At the r2SCAN ΔSCF on r2SCAN+rVV10 geometries level, a surface O atom (bonded to H and 2 Hf; donating an H bond to O; 0.5 Å below the adsorbate-free surface's top heavy atom) beside reacted acetic acid (split into C2H3O2 (on Hf) and H (on O)) on pristine am-HfO₂ surface (coverage = 0.84/nm2) (remark: its lab check passed, but had no case like this; one small patch, and a learned potential made the glass; other products may be lower) shows an O 1s core ionization energy (relative to the vacuum level of the surface with no adsorbate, calibrated using one experimental peak) of 536.40 eV, a ΔE_B(O 1s) relative to the substrate line of 0.80 eV, an initial-state contribution to the O 1s core-level shift relative to the substrate peak of 0.01 eV and a final-state relaxation term in BE(O 1s) − BE(substrate O 1s) of 0.79 eV.